Tl3AtF2 [P21/m, monoclinic]; DFT-HSE06; calculated lowest direct bandgap 2.97 eV; bandgap calculated with spin–orbit coupling (SOC) 2.02 eV; calculated smallest direct gap including spin–orbit coupling (SOC) 2.07 eV
Mg2AtBr3 [P-3m1, trigonal]; r2SCAN+rVV10; calculated lowest direct bandgap 4.21 eV; bandgap calculated with spin–orbit coupling (SOC) 3.57 eV; calculated smallest direct gap including spin–orbit coupling (SOC) 3.61 eV